First-principles data

formula & symmetry & functional & r2SCAN E_g w/o SOC [eV] & observed \\
\hline
barium gallium antimonide (BaGaSb3) & Cc & r2SCAN & 0.91 & - \\
yttrium silver selenide (YAgSe2) & R-3m & r2SCAN & 1.89 & - \\
YAt2Br & C2/m & r2SCAN & 2.60 & - \\
rubidium gallium chloride (Rb4GaCl5) & I4 & r2SCAN & 4.29 & - \\
C34H42Si4 & P-1 & r2SCAN & 1.30 & - \\
Li4MgGe2S7 & Cc & r2SCAN & 3.13 & Li4MgGe2S7 (monoclinic): band gap = 4.12 eV \\
KCsTeO3 & P-3m1 & r2SCAN & 3.85 & - \\
francium silver iridium fluoride (Fr2AgIrF6) & Fm-3m & r2SCAN & 1.95 & - \\